HSE06 ΔSCF on r2SCAN+rVV10 geometries run on (10-10)-oriented AlN whose outermost Al atoms each carry one NH2 and whose outermost N atoms each carry one H, N atom (in C6H18N3Sn; bonded to 2 C and Sn; one of 2 alike) of the adsorbed product of the step N-H* + Sn(NMe2)4 → N-Sn(NMe2)3* + HNMe2, coverage 1.08 per nm² (remark: its lab check passed, but had no case like this; the product may have lower forms) finished: core-level N 1s binding energy (from the vacuum level of the adsorbate-free surface, calibrated to one measured line) = 401.34 eV, core-level N 1s binding-energy shift (relative to the substrate's own line) = 0.40 eV
r²SCAN run on alpha-alumina in No. 167, N substitutional on O (NO), net spin 1 μB at charge +2 and 0 μB at charge +1 (remark: the spin is unsure; from an extrapolated curve; such barriers missed their lab check, and real ones can be far lower) finished: classical capture barrier from the configuration-coordinate curves (hole capture at charge +1) = 0.24 eV, Marcus capture barrier (hole capture at charge +1) = 0.25 eV
RPBE//r2SCAN+rVV10 run on CuCl(110), ligand transfer Cl* + HI → I* + HCl, which hands I to a top Cu atom (originally bonded to 3 Cl), 1.60 nm² cell (remark: not checked against measurements; the whole slab distorted, so it may not be the real surface) finished: adsorption energy before reaction (negative if bound) = 0.11 eV, reaction energy (from the separated reactants to the separated products) = -0.34 eV, reaction energy (from the separated reactants to the adsorbed products, before desorption) = 0.26 eV, reaction energy (from the separated reactants to the separated products, in the surface's lowest form found) = -0.48 eV
r2SCAN+rVV10 run on (101)-oriented alpha-cristobalite SiO2 with 4.9 Q3 Si-OH surface sites per nm², loss peak (mostly the antisymmetric deformation of CH3 bonded to N) in the infrared difference spectrum (after less before, reacting groups only, field normal to the surface, 20 cm-1 line width) of the step O-Hf(C5H5)(NMe2)(OH)* + H2O → O-Hf(C5H5)(OH)2* + HNMe2 (earlier: HfCp(NMe2)3 binds at O-H and loses NMe2 as HNMe2, then H2O replaces the grafted group's NMe2 with OH, releasing HNMe2), 1.6 nm² cell (remark: not checked against measurements; the product may have lower forms) finished: infrared intensity lost (per cell, as that of one line of the same height) = 2.9 km/mol
r²SCAN run on initially bare Mo(100), then modified (added F: 2.5 per nm²), recoil ejection of F from the surface, kick along the outward normal to the F atom, which has 2 F-Mo bonds to the surface and is outermost, 0.79 nm² cell at 0 K (remark: this method missed its lab check on differences between elements' cohesive energies) finished: frozen-atom removal energy (to take neutral F far away with every atom frozen) = 5.59 eV
r2SCAN+rVV10 run on clean Si(001)-(2×1) surface, band of the Si-P stretch of PH2 bonded to Si (mixed with the motion of the slab's own bonds; one mode per cell) at the reacting site after the step PH3(g) → PH2* + H* (at the two atoms of one dimer (bare Si and bare Si)), 2.4 nm² cell (remark: not checked against measurements; the product may have lower forms) finished: infrared intensity (per cell, field normal to the surface) = 2.4 km/mol
r²SCAN run on Nb4N3 (niobium nitride) in No. 139, vacancy-assisted Pd migration, on Nb's site, paired with a vacancy of Nb finished: Bader charge of Pd (in the lowest state) = -0.48 e, magnetic moment of Pd (in the lowest state) = 0 μB, relaxation volume (in the lowest state) = -0.4 Å³, shortest Pd-N distance (in the lowest state) = 2.48 Å, shortest Pd-Nb distance (in the lowest state) = 2.63 Å
optB86b-vdW on r2SCAN geometries run on Ru2Al3 in I4/mmm, In migration by the vacancy mechanism, on Ru's site, paired with a vacancy of Ru (remark: the same calculation in r2SCAN missed its lab check; an upper bound) finished: activation energy of diffusion at a fixed vacancy concentration = 2.88 eV
r2SCAN ΔSCF run on amorphous ternary oxide containing indium and zinc in a mole ratio of 1 to 2, Zn atom (neighbours O at 1.85, 1.89 and 1.98 Å; nearest metal Zn at 2.91 Å; 2.8 Å from the defect) at interstitial H (charge +1; as a hydroxyl; nearest metals Zn at 2.3 Å, In at 2.7 Å, Zn at 2.8 Å, In at 2.9 Å and Zn at 3.0 Å) (remark: not checked against measurements; a learned potential made the glass; includes a lasting rearrangement of the glass; without the cell's charged background, about 0.2 eV higher per unit of positive charge) finished: core-level Zn 2p binding-energy shift (relative to its element's mean in the defect-free film) = 0.50 eV
r2SCAN+rVV10//rev-vdW-DF2 run on reaction AlH3(N(CH3)3)* → AlH2(N(CH3)3)* + H* on Al-terminated Al3Ti(110) precovered with 7.1 CH3 per nm², 1.4 nm² cell (remark: the same calculation in rev-vdW-DF2 missed its lab check on clean surfaces' barriers; an adsorbed state may be short-lived; the layer has a lower arrangement that the search missed; the layer rearranges into a higher form than its reference, and a lower one may exist; the search may have missed a lower arrangement of the layer; the layer is metastable) finished: activation barrier from the adsorbed reactant = 0.35 eV
HSE06 run on rutile tin dioxide in No. 136, Ga–Ga defect pair (GaSn–GaSn), charge -1, spin 1/2, about Cs symmetry, nucleus: Sn with 6 O at 2.04 to 2.18 Å, 2.18 Å from the atom with the most spin (remark: the isotropic part lacks core polarization) finished: principal ¹¹⁹Sn hyperfine value (smallest in size) = 138 MHz, principal ¹¹⁹Sn hyperfine value (middle in size) = 142 MHz, principal ¹¹⁹Sn hyperfine value (largest in size) = 163 MHz
rev-vdW-DF2 run on a single Bi adatom on bare InP(110), unreacted with the surface (remark: the same calculation in r2SCAN+rVV10 missed its lab check) finished: binding energy against the free atom (positive if bound) = 2.11 eV
HSE06-D3(BJ)//r2SCAN+rVV10 run on LiF (100) surface, ligand transfer F* + HI → I* + HF, which hands I to a top Li atom (originally bonded to 5 F), 1.18 nm² cell (remark: r2SCAN+rVV10 missed its lab check on barriers; a higher saddle may lie on the way; no saddle was found; the ligand ends on another atom) finished: overall barrier (largest rise from any state to a later one, desorption included) = 0.50 eV
rev-vdW-DF2 run on OH-covered monoclinic HfO2(-111) (2.3 terminal OH nm⁻², 2.3 bridging OH nm⁻²), band of the bend of OH bonded to two Hf (the 3rd highest in wavenumber of 5 such; 2 modes per cell) at the reacting site after the step O-H* + TiCl4 → O-TiCl3* + HCl, 1.3 nm² cell (remark: not checked against measurements; the product may have lower forms) finished: infrared intensity (per cell, field normal to the surface) = 14 km/mol
PBEsol run on perovskite BaTiO3/BaSnO3 (111) superlattice, 2 and 2 cation planes in turn, stress-free, space group R-3m, pseudocubic axes a ≤ b ≤ c, single domain at 0 K and fixed strain (remark: the same calculation in r2SCAN+rVV10 missed its lab check) finished: mean static permittivity = 550, static permittivity normal to the layers = 44.6, static permittivity along a = 550, static permittivity along b = 550, static permittivity along c = 550
r2SCAN on HSE06 geometries run on diamond (carbon), B–Si defect pair (BC–SiC), charge 0, spin 1/2, about C3v symmetry, nucleus: C with 4 C at 1.53 to 1.55 Å, 2.31 Å from the atom with the most spin, mean of 3 alike finished: net spin on the atom (in its Voronoi cell) = 0.043 electrons
ωB97X-D3(BJ) run on transition structure for the gas-phase insertion reaction between WO2Cl2 and GeH2 to give WO2(GeH2Cl)Cl, singlet path, step 2 of 2 finished: magnitude of the imaginary frequency = 44 cm-1, total Hirshfeld charge on the first reactant's atoms = -0.19 e
a mean-field microkinetic model on optB88-vdW//rev-vdW-DF2 (worse than guessing on published processes) run on thermal ALD cycle Ir(CH2CHCH2)(CO)3 / purge / O3 / purge for Ir on Ir(100), doses: 10 Pa for 2 s then 100 Pa for 10 s, with 5 s purges (remark: this model missed its lab check; the precursor already loosens a ligand as it lands; the model has no sink for the precursor's carbon, so any that stays limits growth; self-limited growth) finished: net Ir growth per cycle (200 °C) = 4.9 atoms/nm²
HSE06 run on diamond-cubic Ge in Fd-3m, Cu on Ge's site, at the measured lattice, charge 0, spin 1/2, about Cs symmetry, nucleus: Ge with 1 Cu at 2.30 Å and 3 Ge at 2.45 Å, 2.3 Å from the atom with the most spin (remark: probably depends on the cell's size; sensitive to the k-mesh; rough, as it's sensitive to the k-mesh; the isotropic part lacks core polarization) finished: principal ⁷³Ge hyperfine value (smallest in size) = 4.70 MHz, principal ⁷³Ge hyperfine value (middle in size) = 4.82 MHz, principal ⁷³Ge hyperfine value (largest in size) = 5.44 MHz
PBEsol on rescaled r2SCAN geometries run on Ta2Si (ditantalum silicide) in No. 140, isolated [001] wire in vacuum, 0.64 nm in diameter,, 10 atoms per repeat, as Ta6Si4, 300 K, current along the wire (remark: not checked against measurements; functionals differ widely on its moments) finished: ballistic conductance (Fermi level shifted by -0.2 eV) = 2.21 G₀, ballistic conductance (Fermi level shifted by -0.1 eV) = 1.72 G₀, ballistic conductance (Fermi level shifted by +0.1 eV) = 0.923 G₀, ballistic conductance (Fermi level shifted by +0.2 eV) = 1.07 G₀
DD-RSH-CAM run on Si2CN4 in Aea2, interstitial Pd (remark: a lower state may be missing; less sure for a partly filled d or f shell; the carriers may be the host's own; a charge may not be stable; this method missed its lab check) finished: transition level above valence band (-2/-3) = 6.75 eV, transition level below conduction band (-2/-3) = 0.71 eV, transition level above valence band (-3/-4) = 7.02 eV, transition level below conduction band (-3/-4) = 0.44 eV
DD-PBE0 on HSE06 geometries run on HfZrO4 in Pc, W on Hf's site next to a vacancy of O, polar orthorhombic phase, Hf and Zr in alternate (001) planes, charge +1, spin 1/2, on the O site with 2 Hf and 2 Zr at a mean 2.19 Å, about C1 symmetry, nucleus: Zr with 6 O at 2.06 to 2.23 Å, 3.41 Å from the atom with the most spin finished: net spin on the atom (in its Voronoi cell) = -0.026 electrons
optB88-vdW//rev-vdW-DF2 run on the reaction NbF5* + Si* → NbF4* + SiF* on Si-terminated NbSi2(10-12) precovered with 13.7 Si per nm², 1.53 nm² cell (remark: the same calculation in rev-vdW-DF2 missed its lab check on clean surfaces' barriers; the layer has a lower arrangement that the search missed; the surface itself rearranges) finished: energy of the transition state less that on the clean surface, both relative to the gas = -0.24 eV
harmonic transition-state theory on rev-vdW-DF2 run on Al(CH3CH(CH2)CH3)2Cl* decomposition to Al(CH3CH(CH2)CH3)2* + Cl* on the Al termination of NiAl(100) (remark: this method missed its lab check on barriers) finished: log10 of the forward rate constant in s⁻¹ (200 °C) = 10.5, log10 of the forward rate constant in s⁻¹ (300 °C) = 11.0, log10 of the forward rate constant in s⁻¹ (400 °C) = 11.3, log10 of the backward rate constant in s⁻¹ (300 °C, per site at unit coverages) = 9.1, log10 of the reaction probability per collision from the gas (300 °C) = 0.0
r²SCAN run on Sr- and W-codoped o-HfO2 (Pca2₁), Sr at 6.25% and W at 6.25% of the cation sublattice, stress-free, one quasi-random Hf28Sr2W2O64 cell, uniform polarization reversal with the polar and spacer layers swapping roles (remark: the same calculation in r2SCAN+rVV10 missed its lab check; another path to the same state is lower; real films switch at far lower fields) finished: intrinsic coercive field from the path's steepest slope (forward) = 11.7 MV/cm, intrinsic coercive field from the path's steepest slope (backward) = 9.0 MV/cm
detailed balance with unit sticking on optB88-vdW//rev-vdW-DF2 run on CH3OH adsorbed on Al/Cu-terminated θ-CuAl2(101) (remark: the same calculation in rev-vdW-DF2 missed its lab check on binding energies) finished: log10 of the desorption rate constant in s⁻¹ (200 °C) = 8.7, log10 of the desorption rate constant in s⁻¹ (300 °C) = 10.0, log10 of the desorption rate constant in s⁻¹ (400 °C) = 10.8
PBEsol on r2SCAN geometries run on RhSi in Pnma, Ag migration by the vacancy mechanism, on Rh's site, paired with a vacancy of Rh, axes b < a < c (remark: not checked against measurements) finished: solute-vacancy binding energy (positive if they attract) = 0.46 eV
PBEsol run on RuAl in Pm-3m, kink in the step along [1-11] on the (110) surface, unreconstructed, from the vicinal (6 5 -2) surface with kinks 8.6 Å apart and terraces 8.0 Å wide, the sort of kink that has 0.5 fewer Al atoms than the crystal and its terraces would have, for the Ru atom with 12 neighbours within 3.09 Å finished: outward displacement from the bulk site (normal to the vicinal surface) = 0.16 Å, mean change in its bond lengths from the bulk = 0.7 %, centre of its occupied d states (relative to the Fermi level) = -2.25 eV
transition-state theory on RPBE//r2SCAN+rVV10 run on pristine Au(111) surface, etch step CH3F(g) → CH3 (on 1 Au) + F (on 2 Au) (CH3F breaking its C-F bond), 1.16 nm² cell (remark: not checked against measurements; a structure isn't fully relaxed) finished: log10 of the rate of crossing the barrier in s⁻¹ (from the gas at 1 Torr, per free site, 25 °C) = -39.8, log10 of the rate of crossing the barrier in s⁻¹ (from the gas at 1 Torr, per free site, 250 °C) = -21.1, log10 of the rate of crossing the barrier in s⁻¹ (from the gas at 1 Torr, per free site, 600 °C) = -10.9
DD-RSH-CAM run on Zn4SeS3 in No. 215, Sb substitutional on S (SbS), an ordered alloy (remark: this method missed its lab check) finished: transition level above valence band (+2/+1) = 0.67 eV, transition level below conduction band (+2/+1) = 3.03 eV, transition level above valence band (+1/0) = 1.21 eV, transition level below conduction band (+1/0) = 2.50 eV, transition level above valence band (0/-1) = 1.84 eV, transition level below conduction band (0/-1) = 1.87 eV
r2SCAN-D4//ωB97X-D3(BJ) run on an intermediate of the gas-phase protolysis Si(CH3)3(N(CH3)2) + HBr → SiBr(CH3)3 + HN(CH3)2, singlet, whose only reacting bonds are the old Si-N and the new H-N (remark: not checked against measurements) finished: enthalpy at 298 K relative to the separated reactants = -72.2 kJ/mol
r2SCAN on HSE06 geometries run on 4H-silicon carbide in No. 186, Sc–C defect pair (Sc_Si–C_i), 4H polytype, charge -2, spin 1/2, on the quasi-cubic site of Si, about Cs symmetry, nucleus: C with 4 Si at 1.85 to 1.90 Å, 2.89 Å from the atom with the most spin, mean of 2 alike (remark: in a test radical the isotropic part was over 25% off the all-electron value) finished: isotropic ¹³C hyperfine coupling a = 10.9 MHz, axial ¹³C hyperfine coupling b (A∥ = a + 2b) = 1.23 MHz